Computed values

formula  theory  remark  Ed on the upper terrace (hop mechanism) [eV]  Ed for hopping along the lower side of the step edge [eV]  Ea for step descent by hopping (initial state at the upper step edge) [eV]  Schwoebel barrier for hopping over the step edge (descent saddle less terrace saddle) [eV]  energy barrier for an adatom at the upper step edge to descend by exchange with a step-edge atom [eV]  Ehrlich–Schwoebel barrier for exchange (step-descent saddle energy minus terrace saddle energy) [eV]
individual Co adatom at the Ti(0001) B-step with triangular microfacets  RPBE  the same calculation in r2SCAN+rVV10 missed its lab check on barriers  0.173  0.114  1.345  1.098  0.315  0.067
individual Ni adatom at the Al(111) B-step with triangular microfacets  GGA-PBEsol  the same calculation in r2SCAN+rVV10 missed its lab check on barriers; the adatom is metastable, as it's lower once it enters or rearranges the surface  0.163  0.552  0.433  0.371  0.007  -0.055
single Mg adatom at a square-microfacet (A-type) step on the Pd(111) surface  r2SCAN+rVV10  this method missed its lab check on barriers; the slab's magnetism may be an artefact  0.079  0.308  0.553  0.598  0.468  0.513